First-principles data

| Compound | Case | Functional | Remark | (1+/0) level's depth below the conduction band minimum [eV] | (0/1-) level's depth below the conduction band minimum [eV] | (1+/0) level relative to the valence band maximum [eV] | (0/1-) level relative to the valence band maximum [eV] |
|---|---|---|---|---|---|---|---|
| single N-for-O substitution in an amorphous oxide with cation composition In:Ga:Zn = 1:1:4 | 4-fold O site, pre-defect distances 1.97/1.97 Å to Zn and 2.08/2.48 Å to In | r2SCAN | a learned potential made the glass; not checked against measurements, and a related check on crystals missed; a single hole may be bound too weakly; one site in one model | 0.41 | 0.55 | 0.75 | 0.62 |